Calculated properties

Lu2ScZn9 (P-3m1) by RPBE -> volume per atom 18.2 Å^3/atom
rhombohedral Sb, +2.25% [0001]/[1-100] shear strain by LDA -> calculated energy band gap 0.00 eV; vs lab value: unstrained Sb (amorphous): band gap = 0.1 eV
ZrZn2In (P4/mmm) by revPBE -> formation energy from the elements -0.29 eV per atom
Ni7PbO12 (R-3) by r2SCAN -> maximum site-projected spin moment 1.540 μ_B
MoReS3Se (P3m1), +3.6% biaxial strain parallel to (0001), zero out-of-plane strain by PBE+D3(BJ) -> average nearest-neighbour interatomic distance 2.431 Å, smallest first-neighbour distance of sulfur 2.381 Å, maximum distance from S to its first-shell neighbors 2.432 Å
alpha-WSnO4, (010) biaxial strain, ε = +2.4% by CHGNet 0.3.0 (machine-learned potential) -> total energy per atom referenced to zero strain 6.734 meV per atom, mean in-plane normal stress in the tension-positive convention 2.612 GPa
Ir3Cd3AlAs (Pmm2) by PBEsol -> calculated density 12.17 g/cm3, average nearest-neighbour interatomic distance 2.627 Å, cell parameter a 4.046 Å, unit-cell parameter b 7.209 Å, cell length c 4.751 Å, mean distance between the Ir site and its first-shell neighbors 2.851 Å
SrAl2HfO6 (P4/mmm) by PBE+U -> harmonic average of the effective mass of holes over crystal directions 0.824 m_0
Ti4S4SeTe3 (Pm), at the lattice parameters of Mo4S4SeTe3 by r2SCAN+D3(BJ) -> density of states within about 0.4 eV of the Fermi energy 0.468 states/eV per atom
TiSn2S3Se3 (P3m1), +0.8% biaxial strain in the (0001) plane by r2SCAN+rVV10 -> effective mass of electrons 0.84 m_0
Ba3Ti2PbO9 (Amm2), at p = 8 GPa by PBE -> calculated energy band gap 1.62 eV
Mn3FeGe4 (R3), at p = 4 GPa by PBEsol -> density of states within about 0.2 eV of the Fermi energy 0.560 states/eV per atom, electron spin polarization in an energy window around EF -49.36 %, maximum site-projected spin moment 2.046 μ_B